Within r2SCAN+D3(BJ), a (010) slab of orthorhombic AlIn2NP2 in Imm2, no. 44 (3.9 Å slab) is found to have a conduction band minimum below the vacuum level of 3.72 eV.

Within r2SCAN+D3(BJ), a sheet of HfS2 in R-3m (3 layers) is found to have a conduction band minimum below the vacuum level of 5.19 eV.

Within r²SCAN, the (100) surface of SrCaSb in I4/mmm (9.7 Å film) is found to have a conduction band minimum below the vacuum level of 2.48 eV.

Within r²SCAN, a (10-10) slab of rhombohedral F6HfMn in R-3, no. 148 (8.3 Å slab) is found to have a conduction band minimum below the vacuum level of 3.27 eV.

A (101) slab of tetragonal Hg2S4Si in I-42m, no. 121 (15.1 Å slab) was studied in HSEsol, where its conduction band minimum below the vacuum level equals 4.51 eV.

Within mBEEF, a (0001) slab of hexagonal Ag3Te in P6_3/mmc, no. 194 (4.7 Å slab) is found to have a conduction band minimum below the vacuum level of 4.14 eV.

A (100) slab of monoclinic Ag3KTe2 in C2/m, no. 12 (15.7 Å slab) was studied in HSE06, where its conduction band minimum below the vacuum level equals 3.38 eV.

Within r²SCAN, a (010) slab of monoclinic LaO6ScY2 in Cm, no. 8 (5.6 Å slab) is found to have a conduction band minimum below the vacuum level of 1.17 eV.